| Compound | Space group | Method | V/N [Å^3/atom] |
|---|---|---|---|
| Sr₂ZnO₂I₂ | C2/m | PBEsol | 24 |